Calculations on Al<sub>3</sub>InPAsSb<sub>2</sub> (Amm2, orthorhombic) with HISS yield a V/N of 26.3 Å³/atom.
With HSE06, we obtain for Ba<sub>3</sub>P<sub>2</sub>O<sub>2</sub>S<sub>6</sub> (P-3m1, trigonal) a calculated E<sub>g</sub> of 3.12 eV.